Within r2SCAN+rVV10, H2O adsorption on fluorinated bixbyite In2O3(111), bridging F coverage 3.4 nm⁻² (adsorbed as the whole molecule, 0.56 per square nanometre) is found to have a shortest bond from adsorbate O to surface In of 2.25 Å, a d_min(H···F) for O-H···F hydrogen bonds donated by the adsorbate of 1.57 Å and a maximum change in O–H bond length upon adsorption of 0.039 Å.